First-principles data

| crystal | case | method | remark | binding energy of occupied level 22, counted from the highest, with levels of like energy grouped [eV] |
|---|---|---|---|---|
| gaseous BCl2(NEt2) | name: dichloro(diethylamino)borane | G0W0@ωB97X-D3(BJ)//ωB97X-D3(BJ) | not checked against measurements | 28.8 |